crystal & symmetry & case & theory & remark & hole mass (harmonic mean over directions) [m_e] \\
\hline
ordered SnS$_{1.75}$Se$_{0.25}$ & Cm, #8 & -3% biaxial strain in the (100) plane & PBE+D3(BJ) & doubtful & 0.496 \\